First-principles data

Fr₂AsOF₅ (I4mm) by DFT-HSE06 (remark: doubtful: two programs disagree under PBEsol) → distance from arsenic to the closest atom in its first coordination shell 1.655 Å
ordered Ga₁.₅Al₀.₅NAs (Pm) by DFT-r2SCAN → distance from arsenic to the closest atom in its first coordination shell 2.366 Å, longest center-to-vertex distance in the As coordination polyhedron 2.449 Å
NaScAs₂O₇ (C2) by DFT-HSE06 → distance from arsenic to the closest atom in its first coordination shell 1.667 Å, longest center-to-vertex distance in the As coordination polyhedron 1.756 Å
HgInAs (C2/m) by DFT-PBEsol → distance from arsenic to the closest atom in its first coordination shell 2.613 Å, longest center-to-vertex distance in the As coordination polyhedron 3.203 Å
B₆As₅Sb (Cm) by DFT-HSE06 → distance from arsenic to the closest atom in its first coordination shell 2.026 Å, longest center-to-vertex distance in the As coordination polyhedron 2.117 Å
Ga₆PAs₅ (C2) by DFT-HSE06 → distance from arsenic to the closest atom in its first coordination shell 2.446 Å, longest center-to-vertex distance in the As coordination polyhedron 2.462 Å
In3Al2As2Sb3 (Cm) by DFT-HSE06 → distance from arsenic to the closest atom in its first coordination shell 2.481 Å, longest center-to-vertex distance in the As coordination polyhedron 2.677 Å